Calculated properties

r2SCAN meta-GGA predicts that Y2ScIn [P2_1/m, monoclinic] has a cell volume per atom of 28.0 Å^3/atom.
r2SCAN+U predicts that Fr3Ce(PO4)2 [P-3m1] has a cell volume per atom of 19.3 Å^3/atom.
r2SCAN+rVV10 predicts that C14H18BrNO3 [P-1, triclinic] has a cell volume per atom of 9.5 Å^3/atom.
r2SCAN+rVV10 gives K2AuVSe4 [Fddd] a cell volume per atom of 27.6 Å^3/atom.
r2SCAN meta-GGA predicts that BaAl2GeO6 [C2/c, monoclinic] has a cell volume per atom of 14.1 Å^3/atom.
r2SCAN meta-GGA gives Y3Ag3SnS8 [R-3m, rhombohedral] a cell volume per atom of 22.6 Å^3/atom.
r2SCAN meta-GGA gives Ti4AsN2S [P-6m2, hexagonal] a cell volume per atom of 12.5 Å^3/atom.
r2SCAN meta-GGA gives LaRh2GaP [P4/nmm, tetragonal] a cell volume per atom of 17.6 Å^3/atom.
r2SCAN meta-GGA predicts that Ta2RhPt [P4/mmm, tetragonal] has a cell volume per atom of 15.8 Å^3/atom.
r2SCAN+rVV10 predicts that RbTlHg2Cl6 [C2/c, monoclinic] has a cell volume per atom of 29.4 Å^3/atom.
r2SCAN meta-GGA predicts that TaCoRhGa [F-43m, cubic] has a cell volume per atom of 14.1 Å^3/atom.
r2SCAN+rVV10 predicts that V2WS6 [C2/m, monoclinic] has a cell volume per atom of 18.0 Å^3/atom.